First-principles data

[PBEsol] ordered AlAs₀.₂₅P₀.₇₅ (P4̄3m, no. 215): electron band mass = 0.29 m_0
[PBE+rVV10L] In5GaTe6, sheet (remark: doubtful: it includes the strain energy of another functional's geometry): formation energy = -0.2 eV per atom
[PET-OMat-S (machine-learned potential)] rock salt strontium sulfide (Fm3̄m, no. 225), neutral V_Sr defect, 32-atom cell, S-rich: defect formation enthalpy ΔHf = 2.7 eV
[PET-OMAD-S (machine-learned potential)] PdPb₂ intermetallic (I4/mcm, no. 140), neutral V_Pb defect, 24-atom cell, Pb-rich: defect formation enthalpy ΔHf = 0.9 eV
[PBEsol] ordered In₀.₄Ga₀.₆As (C2, no. 5): bulk modulus B0 = 62 GPa
[r²SCAN] manganese zinc oxide MnZnO₂ (P1, no. 1): maximum atom-resolved spin moment = 3.928 μ_B
[PBE] indium scandium zinc oxide InScZnO₄ (R3m, no. 160), (112̄0) surface plane, 8.5 Å film (remark: doubtful: it includes the strain energy of another functional's geometry): surface energy γ = 1.2 J/m²
[r²SCAN+D3(BJ)] WMoS₂Te₂ (Cm, no. 8), 2D sheet, 1 layer (remark: doubtful): IP = 5.9 eV
[PBE] Al2NP (P3m1): a-axis length = 3.489 Å, c-axis lattice parameter = 5.793 Å, calculated density = 2.691 g/cm^3, mean nearest-neighbour distance = 2.038 Å, minimum nearest-neighbour distance = 1.909 Å
[r²SCAN] chalcopyrite copper gallium sulfide(110) slab, 3.8 Å film: IP = 5.9 eV
[LDA] TiSiN₂O(010) slab (Cc, no. 9), 11.6 Å film (remark: doubtful: it includes the strain energy of another functional's geometry): surface energy γ = 1.7 J/m²
[PBE] cobalt nickel silicide CoNi₃Si₈ (Pm3̄m, no. 221), neutral Coᵢ defect, 24-atom cell, from the pure elements (remark: doubtful): defect formation enthalpy ΔHf = 0.1 eV